Computed values

formula  symmetry  system  functional  mean atomic volume [A^3/atom]
HfZrCo6B  #99  biaxially strained by -3.6% in the (100) plane  GGA-PBE  11.6